Q: What does RPBE//r2SCAN+rVV10 give for the reaction C4H7O2* → C4H7O* + O* at a full inhibitor layer of butanoic acid (bound by nPrCOOH → C4H7O2* + ½ H2; 6.3 per nm²) on clean (0001) facet of Ru (1.57 nm² supercell) (remark: r2SCAN+rVV10 missed its lab check on layers' densities and losses)?
A: The activation energy barrier is 1.13 eV.

Q: What does DFT-r2SCAN give for tetragonal (P42/nmc) HfO2 with Y on 6.25% of the cation sites, Ce on 3.12% of the cation sites and compensating vacancies on 1.56% of the O sites (stress-free, one quasi-random Hf29Y2CeO63 cell) (remark: the tetragonal cell has distorted in this method)?
A: The shortest edge length of the pseudo-cubic unit cell is 5.107 Å, the second-longest pseudocubic lattice parameter is 5.111 Å and the largest pseudocubic lattice parameter is 5.199 Å.

Task: estimate the DFT-r2SCAN result for Sn-site Au (Au_Sn) in rutile stannic oxide (P4_2/mnm, No. 136) (remark: the spin is unsure).
Answer: number of unpaired electrons in the +1 charge state 0.0 and number of unpaired electrons in the 0 charge state 1

Task: estimate the r2SCAN on HSE06 geometries result for Mg on Al's site next to a vacancy of Al in alpha-Al2O3 (R-3c) (charge -1, spin 1/2, about C1 symmetry, nucleus: Mg with 5 O at 1.90 to 2.07 Å, part of the defect, 3.74 Å from the atom with the most spin) (remark: the ground state is unsure; the isotropic part lacks core polarization).
Answer: ²⁵Mg Fermi contact term a_iso 0.10 MHz and magnesium-25 anisotropic HFCC b defined by A∥ = a_iso + 2b -0.07 MHz

Task: estimate the DFT (LDA) result for Nb-doped antipolar o-Hf0.5Zr0.5O2 (Pbca) with 12.5% Nb and 3.12% compensating vacancies, both as fractions of the cation sites (zero stress, one Zr14Hf13Nb4O64 special quasirandom structure (SQS)) (remark: not checked against measurements).
Answer: shortest edge length of the pseudo-cubic unit cell 4.941 Å, second-longest pseudocubic lattice parameter 5.003 Å and largest pseudocubic lattice parameter 5.186 Å

Task: estimate the LAK on r2SCAN geometries result for an O atom (bonded to 3 In and 1 Ga at 2.01 to 2.36 Å) in amorphous In-Ga-Zn oxide (In:Ga:Zn = 4:2:3) (defect-free, quenched sample 4) (remark: such values missed their lab check; a learned potential made the glass).
Answer: nuclear quadrupole coupling constant C_Q of ¹⁷O 2.95 MHz

Q: What does RPBE give for one boron atom captured by a single vacancy in cobalt (Co) (Fm-3m, No. 225) (ferromagnetic state, vacancies in thermal equilibrium, B2H6 and H2 partial pressures both 1 bar, provided no compound forms) (remark: not checked against measurements; beyond the dilute limit, so only a formal value)?
A: The log10 of the boron solubility (atoms per host atom) at 400 °C is -0.1 and the log10 of the boron solubility (atoms per host atom) at 800 °C is 2.8.

Task: estimate the DFT-HSE06 result for the Mg–H complex (Mg_Si–H_i) in α-quartz silicon dioxide (P3_221, No. 154) (N↑ − N↓ equivalent to 0 μB at q = +1 and 1 μB at q = 0, higher-lying local minimum at q = 0) (remark: it has rearranged away from the named sites; a lower electronic state was found; one vibration describes it poorly; such barriers missed their lab check, and real ones can be far lower).
Answer: Marcus barrier height for electron trapping at the defect with charge +1 0.32 eV, hole capture barrier E_b (classical, CCD, initial charge state q = 0) 0.35 eV and E_b (Marcus), hole capture, q = 0 0.29 eV

Q: What does DFT-PBEsol give for wurtzite Al0.75Sc0.25N with La on 16.7% of the cation sites (stress-free, one quasi-random Al28Sc12La8N48 cell, single domain) (remark: the same calculation in r2SCAN+rVV10 missed its lab check)?
A: The 33 component of the piezoelectric strain tensor d is 22.4 pm/V, the 31 component of the piezoelectric strain tensor d is -9.7 pm/V, the 15 component of the piezoelectric strain tensor d is -9.3 pm/V and the d33,f piezo coefficient of a clamped thin film (c-axis direction) is 11.07 pm/V.

Q: What does binary-encounter-Bethe (BEB) theory on Hartree-Fock orbitals with an ωB97M-V threshold give for gaseous MnOBr2 (name: dibromooxomanganese) (remark: not checked against measurements; its ionization threshold is unsure; Hartree-Fock's electronic state may differ from DFT's)?
A: The maximum of the total ionization cross section σ_ion(E) for electron collisions is 11.3 Å² and the electron energy at the peak of the ionisation cross section is 71 eV.

Q: What does HSE06 ΔSCF on r2SCAN+rVV10 geometries give for an N atom (bonded to 2 H and C) of gaseous tert-butylamine (tBuNH2) (isolated gas-phase molecule)?
A: The N 1s binding energy (referenced to the vacuum level, calibrated to one measured line) is 404.54 eV and the N 1s BE shift from N with 3 bonded H neighbors in NH3 vapor is -0.98 eV.

Task: estimate the B2GP-PLYP-D3(BJ)//ωB97X-D3(BJ) result for the gas-phase dissociative electron attachment e⁻ + FeCp(CO) → Fe(CO)⁻ + Cp (remark: not checked against measurements; spin-contaminated).
Answer: thermochemical onset at 0 K 2.91 eV